Simulation summary

CaCu₄P₂ in R3̄m, Si replacing P (Si_{P}), 1 of 8 replaced
functional: DFT-r2SCAN
density of states within about 0.4 eV of the Fermi energy: 0.207 states/eV per atom

Ir2CuZn5 in I4/mmm, neutral Zn vacancy (next to 4 Ir and 8 Zn), 32-atom cell
functional: vdW-DF-C09
density of states within about 0.4 eV of the Fermi energy: 0.333 states/eV per atom

TiTaNb₃ in P1̄, neutral Ti vacancy (V_{Ti}), periodic cell with 30 atoms
functional: optB88-vdW
density of states within about 0.4 eV of the Fermi energy: 1.416 states/eV per atom

ordered Hf₀.₅Ti₀.₅Nb₃ in Cmmm
functional: DFT-PBEsol
density of states within about 0.4 eV of the Fermi energy: 1.501 states/eV per atom